Simulation summary

We ran PBEsol on cubic NbRh7 (space group Fm-3m, cubic) and found that its volume is 13.9 Å³ per atom.

When monoclinic MnPt2Co3 (space group C2/m, monoclinic) (+1.5% uniaxial deformation along [010]) is calculated with PET-OMat-S (machine-learned potential), the volume is 12.1 Å³ per atom.

We ran MACE-MPA-0 (machine-learned potential) on tetragonal YFe2Al2 (space group I4/mmm, tetragonal) and found that its elastic constant C44 is 57.79 GPa, its Poisson's ratio (Hill average) is 0.276, its longitudinal speed of sound in a polycrystal is 5.711 km/s, its transverse speed of sound in a polycrystal is 3.177 km/s and its elastic Debye temperature is 412.8 K.

We ran r2SCAN+rVV10 on monoclinic NbW2Te6 (space group Cm, monoclinic) and found that its volume is 26.0 Å³ per atom.

When tetragonal CeMnNiGe2 (space group I-4m2, tetragonal) is calculated with PBEsol, the formation energy is -0.54 eV per atom.

When LaTlSe2 (space group R-3m) is calculated with r²SCAN, the density is 6.432 g/cm³, the mean distance to the nearest neighbour is 3.111 Å, the lattice constant a is 4.414 Å, the lattice constant c is 23.00 Å and the mean distance from the La site to its 6 nearest neighbours is 3.025 Å.

We ran SevenNet-0 (machine-learned potential) on rhombohedral Rh4Sb4SeS3 (space group R3, rhombohedral) and found that its bulk modulus is 113 GPa.

We ran HSE06 on BiNbO4 (space group Cmc21) and found that its computed band gap is 3.60 eV. Experimentally, BiNbO4 (phase not stated) has a band gap of 2.6 eV.